Simulation summary

| Formula | Case | Method | Remark | Result |
|---|---|---|---|---|
| Na segregated at the Σ5 (210)[001] symmetric tilt grain boundary in bcc Mo | one solute atom per 0.89 nm² | r2SCAN | only its sign was checked against measurements | change in ideal work of separation per segregant atom, Rice-Wang thermodynamic model, segregant at its most favourable site on either fracture surface (negative if embrittling) -3.39 eV; Δ(2γ_int), solute at its most stable site on either fracture surface -0.61 J/m^2 |
| Mn at the coincidence interface of Ir(111) with Ti(0001) | one solute atom per 1.02 nm², matched at 16:13 surface cells, rotated by 13.9°, Ti strained by 2.7% and 2.7% | PBEsol | the same calculation in r2SCAN missed its lab check; an idealized interface, with no sites tried inside the Ti; the interface's composition is only metastable; a lower structure may exist; the conductor would break within itself first | Rice-Wang strengthening energy per solute atom (positive = strengthening, negative = embrittling), solute remaining on the Ir surface 0.15 eV |
| Mg at the Ir(111)/β-Si3N4(0001) coincidence interface | one solute atom per 1.60 nm², matched at 25:3 surface cells, rotated by 30°, Si3N4 strained by 3.2% and 3.2% | RPBE | the same calculation in r2SCAN missed its lab check; an idealized interface, with no sites tried inside the Si3N4; the fracture surfaces are metastable; includes a transfer of charge that parted faces wouldn't have | solute-induced change in the work of separation per solute atom in the Rice-Wang model, solute on the Si3N4 side after fracture (negative = embrittling) 0.73 eV |
| Ru at the coincidence interface of Rh(111) with Ta-terminated WC-type TaN(0001) | one solute atom per 1.00 nm², matched at 16:13 surface cells, rotated by 13.9°, TaN strained by 1.5% and 1.5% | RPBE | the same calculation in r2SCAN missed its lab check; an idealized interface, with no sites tried inside the TaN; the conductor would break within itself first | solute-induced change in the work of separation per solute atom in the Rice-Wang model, solute on the TaN side after fracture (negative = embrittling) -0.70 eV |
| N interstitial located at the Sigma 5 (310)[001] symmetric tilt boundary in fluorite NiSi2 | one solute atom per 0.92 nm² | PBEsol | not checked against measurements; may depend strongly on the coverage; the fracture surfaces are metastable; the cut leaves faces that lie above the crystal's plain ones | change in ideal work of separation per segregant atom, Rice-Wang thermodynamic model, segregant at its most favourable site on either fracture surface (negative if embrittling) -1.01 eV |
| interfacial Mn in the Rh(111)/N-TiN(111) coincidence interface (N-terminated TiN) | one solute atom per 1.00 nm², matched at 16:13 surface cells, rotated by 13.9°, TiN strained by -0.4% and -0.4% | RPBE | the same calculation in r2SCAN missed its lab check; an idealized interface, with no sites tried inside the TiN | Rice-Wang strengthening energy per solute atom (positive = strengthening, negative = embrittling), solute remaining on the Rh surface 0.42 eV |